{"formula": "orthorhombic InLu2F7", "sg": "Cmmm", "xc": "PBEsol", "optical transition energy (median) [eV]": 9.638}
{"formula": "tetragonal Ga3Co(100) surface", "sg": "P42/mnm", "case": "12.4 Å film", "xc": "PET-OMat-S (machine-learned potential)", "surface formation energy [J/m²]": 1.40}
{"formula": "tetragonal ZnPdTi4", "sg": "P4/mmm", "xc": "r2SCAN", "density of states within about 0.4 eV of the Fermi energy [states/eV per atom]": 0.680, "Voigt–Reuss–Hill shear modulus [GPa]": 58.42, "modulus of elasticity (Hill average) [GPa]": 153.1, "elastic stiffness c11 [GPa]": 208.6, "elastic stiffness c12 [GPa]": 88.39, "elastic stiffness c13 [GPa]": 120.0}
{"formula": "Cd3STe2", "sg": "P3m1", "case": "(11-20) surface, 11.1 Å film", "xc": "PBEsol+D3(BJ)", "computed energy gap [eV]": 1.16}
{"formula": "tetragonal Al2GaCu5", "sg": "I4/mmm", "xc": "r²SCAN+SOC", "remark": "doubtful: it includes the strain energy of another functional's geometry", "E_form [eV per atom]": -0.17}
{"formula": "Zr2Ti5NiSi8", "sg": "Pm", "case": "neutral Si vacancy (site 3 of 8), 32-atom cell, from the pure elements", "xc": "r²SCAN+rVV10", "remark": "doubtful: it includes the strain energy of another functional's geometry", "defect formation enthalpy ΔHf [eV]": 1.75}
{"formula": "orthorhombic ordered Hg0.5Zn0.5S0.5Te0.5", "sg": "I212121", "xc": "HSE06", "computed largest energy gap near the Fermi level [eV]": 1.180, "computed occupied-unoccupied gap [eV]": 1.180}
{"formula": "La2RhIn8", "sg": "Cmmm", "case": "Hg substituting for In (site 1 of 3), 1 in 24", "xc": "PET-OMAD-S (machine-learned potential)", "ΔE_sub [eV]": -0.05}